DFT results

[GGA-PBEsol] Ag_3 supported on CH3-passivated Si(111), every top-layer Si atom capped by a single CH3, lowest-energy geometry found, no chemical reaction with the support (remark: the same calculation in r2SCAN+rVV10 missed its lab check; may include a change of the surface itself): dissociation energy for loss of one atom as an isolated adatom = 1.10 eV